DFT results

Li2O (space group Pnma), (011) surface | DFT (r2SCAN) | surface energy: 0.8 J/m^2
Ti12La14O45(101) slab (space group P1, triclinic) | DFT (r2SCAN) | surface energy: 1.1 J/m^2
TlKS(100) slab (space group Pnma, orthorhombic) | DFT (PBEsol) | surface energy: 0.2 J/m^2
Ca2SmTaO6 (space group P21), (112) surface | DFT (r2SCAN) | surface energy: 1.3 J/m^2
NOB2F7(10-1) slab (space group P21, monoclinic) | r²SCAN+rVV10 | surface energy: 0.1 J/m^2
Ca2Te7O16(20-1) slab (space group C2, monoclinic) | DFT (r2SCAN) | surface energy: 0.3 J/m^2
CoZr5Sb3(21-30) slab (space group P63/mcm, hexagonal), spin-unpolarized | DFT (PBEsol) | surface energy: 1.4 J/m^2
BiRuTe (space group P21/c), (11-1) surface | r²SCAN+rVV10 | surface energy: 1.2 J/m^2